1. HfPtS2Te2 (Pm, monoclinic), 2D sheet, 1L: rev-vdW-DF2 density of states within about 0.2 eV of the Fermi level 0.313 states/eV per atom